Computed values

[LAK on r²SCAN geometries] amorphous In-Ga-Zn oxide (In:Ga:Zn = 4:1:1), In atom (bonded to 5 O; 3.50 Å from the defect) at interstitial H (charge -1; as a hydroxyl; nearest metals In at 2.5 Å, Zn at 2.6 Å, In at 2.7 Å, In at 2.7 Å and In at 3.0 Å) (remark: such values missed their lab check, which had only other elements; a learned potential made the glass; it may ionize in a larger cell; metals trap two of the electrons, and in HSE06 such forms are almost never as stable as charge +1): ¹¹⁵In quadrupolar coupling constant C_Q = 247 MHz